Calculated properties

anatase TiO₂ in I4₁/amd, vacancy on the Ti sublattice (VTi), charge -4, atom: O with 2 Ti at 1.81 to 1.83 Å, 2.0 Å from the defect by PBEsol ΔSCF on r2SCAN geometries (remark: such values missed their lab check) => ΔBE(O 1s) vs. defect-free bulk -0.66 eV
reaction RuCl₄* + H* → RuCl₃* + HCl* on Al-terminated RuAl(100) by harmonic transition-state theory on r2SCAN+rVV10//rev-vdW-DF2 (remark: the same calculation in rev-vdW-DF2 missed its lab check on barriers; a bond is so stretched that an adsorbate may be little more than its pieces; only an estimate, as no saddle converged) => log10 kb (s⁻¹ per site, unit coverages) at 300 °C 3.6
melt-quenched amorphous InGaZnO₄ (quench rate 3 K/ps), O atom (bonded to 1 Ga and 2 Zn; 2.00 Å from the defect) at interstitial H (charge +1; as a hydroxyl; nearest metals Zn at 2.4 Å, In at 2.6 Å, In at 2.7 Å, Zn at 2.9 Å and Zn at 3.0 Å) by HSE06 on r2SCAN geometries (remark: such values missed their lab check; a learned potential made the glass) => C_Q(¹⁷O) 4.61 MHz
SiH₃CH₃ on Si/Ti-terminated Ti₅Si₃(0001) by RPBE//rev-vdW-DF2 (remark: the same calculation in rev-vdW-DF2 missed its lab check; its magnetic state may differ from rev-vdW-DF2's; the program warned about an electronic state) => adsorption energy ΔE_ads (exothermic negative) -1.66 eV, formation energy referenced to gas-phase CH₄, SiH₄ and H₂ -1.34 eV